Computed values

## ordered Hg0.2Zn0.8S0.2Te0.8 (I-4)
GGA-PBEsol results
remark: without LO-TO splitting
highest zone-center phonon: 283 cm-1

## HfW2S2Se4 (P3m1)
r2SCAN+rVV10 results
remark: without LO-TO splitting
highest zone-center phonon: 352 cm-1